DFT results

We ran rVV10 on Sc4Ga2N in I4/mmm (on the lattice of Y4Ga2N) and found that its calculated VBM–CBM gap is 0.00 eV. When BaYSe₂F in P4/mmm is calculated with r²SCAN, the electron effective mass is 0.35 m0. When YAg2Si2 in I4/mmm is calculated with HSE, the lowest q = 0 optical phonon frequency ν_opt (minus sign if imaginary) is 89.76 1/cm. When Mo2SiGe in Cmmm is calculated with PET-OMat-S (machine-learned potential) (remark: without LO-TO splitting), the highest Γ-point phonon frequency is 385 1/cm. When Y6Al2C in Fm-3m (on the lattice of Y6Al2O) is calculated with MS-B86bl, the density of states N(E) averaged over approximately EF ± 0.2 eV is 0.651 states/eV per atom. When Ca₂LaTaO₆ in R3̄ is calculated with r²SCAN, the volume is 14.5 Å³/atom. We ran GGA-PBEsol on PbSi4C3Ge2 in Cm and found that its volume is 15.2 Å³/atom. We ran r2SCAN+D3(BJ) on WSSe in P3̄m1 (biaxially strained by -0.8% in the (0001) plane) and found that its perpendicular strain ε⊥ along the (0001) normal is 0.316 %. We ran LDA on Cd₂HgS₂Te in P3m1 and found that its volume is 26.9 Å³/atom. When SrPdCd₄ in F4̄3m is calculated with LDA, the density of states N(E) averaged over approximately EF ± 0.2 eV is 0.114 states/eV per atom. We ran r²SCAN on IrIn₂ in P4/mmm and found that its density of states N(E) averaged over approximately EF ± 0.2 eV is 0.268 states/eV per atom, its average band velocity magnitude at EF is 8.613 10⁵ m/s, its intraband plasma frequency ωp (isotropic average) is 5.163 eV, its basal-plane Drude plasma energy ħω_p is 4.896 eV, its c-axis unscreened plasma energy is 5.660 eV and its directionally averaged resistivity–mean free path product is 16.64 10⁻¹⁶ Ω m². We ran r²SCAN on LiCaRuGa3 in R3m (-1.5% biaxial strain in the (0001) plane) (remark: without LO-TO splitting) and found that its highest Γ-point phonon frequency is 338 1/cm. We ran LDA on Mg₂Cd₃HgS₆ in P3m1 and found that its volume is 23.8 Å³/atom. We ran GGA-PBEsol on Li₅AuO₂Te in P4/mmm and found that its lowest q = 0 optical phonon frequency ν_opt (minus sign if imaginary) is 81.31 1/cm. We ran SevenNet-l3i5 (machine-learned potential) on AlScN₂ in C2/m (biaxially strained by +3% in the (100) plane) and found that its strain energy per atom is 25.25 meV per atom and its mean in-plane stress σ∥ (positive = tensile) is 12.40 GPa. Experiment gives ZrN (Fm-3m) a band gap of 0 eV (NaCl type, a metal, no gap). When rock salt zirconium nitride is calculated with HSEsol, the calculated VBM–CBM gap is 0.00 eV. When AgInSeS in Pm is calculated with GGA-PBEsol, the density of states N(E) averaged over approximately EF ± 0.4 eV is 0.094 states/eV per atom, the Hill-averaged shear modulus GH is 13.03 GPa, the modulus of elasticity (Hill average) is 36.17 GPa, the highest Γ-point phonon frequency of the simulation cell is 333.5 1/cm, the formation energy referenced to the Pmn21 phases of AgInS₂ and AgInSe₂ is 2.680 meV per atom and the Voigt-Reuss-Hill Poisson ratio ν_VRH is 0.388. When SnTeSe4 in C2/m is calculated with rVV10 (remark: without LO-TO splitting), the highest Γ-point phonon frequency is 213 1/cm. When SrPdSi in P63/mmc is calculated with SCAN, the calculated VBM–CBM gap is 0.00 eV. When NiAl₂ in P2₁/m is calculated with LDA, the volume is 12.7 Å³/atom. We ran HSE on chalcopyrite AuInS₂ and found that its formation energy per atom is -0.38 eV/atom. We ran LDA+SOC on CaIr₂Ge₂ in I4/mmm and found that its density of states N(E) averaged over approximately EF ± 0.2 eV is 0.292 states/eV per atom. We ran HSE on BeZnTe2 in P-4m2 (-1.6% uniaxial strain along [110]) and found that its calculated smallest valence-to-conduction band gap at the same k-point is 2.797 eV. When NiAuCd₂ in R3m is calculated with GGA-PBEsol, the volume is 16.8 Å³/atom.